{"compound": "regular Zn-O bond near the a-Al₂O₃/a-InGaZn₄O₇ interface", "system": "0.1 Å into the amorphous InGaZn4O7 from interface 2, total charge 0, reaction: Zn-O + H2O → Zn-OH + H-O", "method": "RPBE", "remark": "one path at one site in one model; the bonds that change differ from those named; an end point may not be fully relaxed; more than one step, with one saddle converged; not checked against measurements", "E_TS relative to neutral site + H₂O(g) [eV]": 2.72}